Simulation summary

| compound | symmetry | method | result |
|---|---|---|---|
| tetragonal CuAu₂GeTe₄ | I-4 | r2SCAN+rVV10 | mean net atomic charge of Cu from Bader analysis 0.19 e; mean net atomic charge of Au from Bader analysis -0.27 e; mean net atomic charge of Ge from Bader analysis 0.39 e; mean net atomic charge of Te from Bader analysis -0.01 e |
| orthorhombic Cs₂SrCl₄ | Pbam | r2SCAN+rVV10 | mean net atomic charge of Cs from Bader analysis 0.86 e; mean net atomic charge of Sr from Bader analysis 1.63 e; mean net atomic charge of Cl from Bader analysis -0.84 e |
| triclinic Ba₂Ag₂CuMgF₁₄ | P-1 | r2SCAN+U | mean net atomic charge of Ag from Bader analysis 1.56 e; mean net atomic charge of Ba from Bader analysis 1.76 e; mean net atomic charge of Cu from Bader analysis 1.46 e; mean net atomic charge of Mg from Bader analysis 1.81 e; mean net atomic charge of F from Bader analysis -0.71 e |
| La2CuIn | Fm-3m | r2SCAN | mean net atomic charge of La from Bader analysis 1.25 e; mean net atomic charge of Cu from Bader analysis -0.99 e; mean net atomic charge of In from Bader analysis -1.51 e |
| Zr | P63/mmc | r2SCAN | mean net atomic charge of Zr from Bader analysis 0.02 e |
| rhombohedral PuZrF₆ | R-3m | r2SCAN+U | mean net atomic charge of Pu from Bader analysis 1.87 e; mean net atomic charge of Zr from Bader analysis 2.82 e; mean net atomic charge of F from Bader analysis -0.78 e |
| monoclinic La₂RuCu₃ | Cm | r2SCAN | mean net atomic charge of La from Bader analysis 1.34 e; mean net atomic charge of Ru from Bader analysis -1.08 e; mean net atomic charge of Cu from Bader analysis -0.53 e |
| RaSrAl4O8 | Imm2 | r2SCAN | mean net atomic charge of Ra from Bader analysis 1.67 e; mean net atomic charge of Sr from Bader analysis 1.65 e; mean net atomic charge of Al from Bader analysis 2.56 e; mean net atomic charge of O from Bader analysis -1.69 e |
| monoclinic CaBiNiO₅ | P2₁/c | r2SCAN+U | mean net atomic charge of Ca from Bader analysis 1.64 e; mean net atomic charge of Bi from Bader analysis 2.54 e; mean net atomic charge of Ni from Bader analysis 1.55 e; mean net atomic charge of O from Bader analysis -1.15 e |
| tetragonal Fe₂Rh₃Zn | P4/mmm | r2SCAN | mean net atomic charge of Fe from Bader analysis 0.72 e; mean net atomic charge of Rh from Bader analysis -0.62 e; mean net atomic charge of Zn from Bader analysis 0.41 e |
| TiW3Fe8 | P3m1 | r2SCAN | mean net atomic charge of Ti from Bader analysis 1.43 e; mean net atomic charge of W from Bader analysis 0.10 e; mean net atomic charge of Fe from Bader analysis -0.22 e |
| Pd12AgBi3 | P4/mmm | r2SCAN | mean net atomic charge of Pd from Bader analysis -0.19 e; mean net atomic charge of Ag from Bader analysis 0.11 e; mean net atomic charge of Bi from Bader analysis 0.71 e |
| Ti2Mn2C3 | C2/m | r2SCAN | mean net atomic charge of Ti from Bader analysis 1.70 e; mean net atomic charge of Mn from Bader analysis 0.83 e; mean net atomic charge of C from Bader analysis -1.69 e |
| orthorhombic Y₂Mg₃In₄ | Cmce | r2SCAN | mean net atomic charge of Y from Bader analysis 1.48 e; mean net atomic charge of Mg from Bader analysis 1.39 e; mean net atomic charge of In from Bader analysis -1.78 e |
| orthorhombic Ga₂Sn₂S₅ | Pna2₁ | r2SCAN | mean net atomic charge of Ga from Bader analysis 1.31 e; mean net atomic charge of Sn from Bader analysis 1.07 e; mean net atomic charge of S from Bader analysis -0.95 e |
| tetragonal NiPdCuSn | I-4m2 | r2SCAN | mean net atomic charge of Ni from Bader analysis -0.09 e; mean net atomic charge of Pd from Bader analysis -0.55 e; mean net atomic charge of Cu from Bader analysis 0.07 e; mean net atomic charge of Sn from Bader analysis 0.57 e |
| tetragonal Mo₄Cr | I4/m | r2SCAN | mean net atomic charge of Mo from Bader analysis -0.07 e; mean net atomic charge of Cr from Bader analysis 0.28 e |
| rhombohedral K₃CeAc₃O₈ | R-3m | r2SCAN | mean net atomic charge of K from Bader analysis 0.82 e; mean net atomic charge of Ce from Bader analysis 2.26 e; mean net atomic charge of Ac from Bader analysis 2.19 e; mean net atomic charge of O from Bader analysis -1.41 e |
| La3CuSiSe7 | P63 | r2SCAN+rVV10 | mean net atomic charge of La from Bader analysis 1.85 e; mean net atomic charge of Cu from Bader analysis 0.29 e; mean net atomic charge of Si from Bader analysis 2.25 e; mean net atomic charge of Se from Bader analysis -1.16 e |
| tetragonal BaPdIn₅ | P4/mmm | r2SCAN | mean net atomic charge of Ba from Bader analysis 1.03 e; mean net atomic charge of Pd from Bader analysis -0.87 e; mean net atomic charge of In from Bader analysis -0.03 e |
| tetragonal TlAgFeBr₄ | I-4 | r2SCAN+U+rVV10 | mean net atomic charge of Tl from Bader analysis 0.70 e; mean net atomic charge of Ag from Bader analysis 0.48 e; mean net atomic charge of Fe from Bader analysis 1.21 e; mean net atomic charge of Br from Bader analysis -0.60 e |
| monoclinic Li₆NiCo(CO₃)₂(PO₄)₂ | Pm | r2SCAN+U | mean net atomic charge of Li from Bader analysis 0.91 e; mean net atomic charge of Ni from Bader analysis 1.38 e; mean net atomic charge of Co from Bader analysis 1.44 e; mean net atomic charge of C from Bader analysis 2.35 e; mean net atomic charge of P from Bader analysis 3.87 e; mean net atomic charge of O from Bader analysis -1.48 e |
| La3Ni2Ru2P4 | P-3m1 | r2SCAN | mean net atomic charge of La from Bader analysis 1.53 e; mean net atomic charge of Ni from Bader analysis -0.35 e; mean net atomic charge of Ru from Bader analysis -0.09 e; mean net atomic charge of P from Bader analysis -0.93 e |
| Na3Mn2PaTe6 | C2/m | r2SCAN+rVV10 | mean net atomic charge of Na from Bader analysis 0.85 e; mean net atomic charge of Mn from Bader analysis 1.04 e; mean net atomic charge of Pa from Bader analysis 1.94 e; mean net atomic charge of Te from Bader analysis -1.09 e |